With DFT (PBEsol), we obtain for a superlattice of alternating (001) layers of anatase TiO2 and GeO2 (2:2 cation layers per repeat, no external stress) (remark: not checked against measurements) an energy relative to 0.5 anatase TiO2 + 0.5 rutile GeO2 of 134.7 meV per formula unit.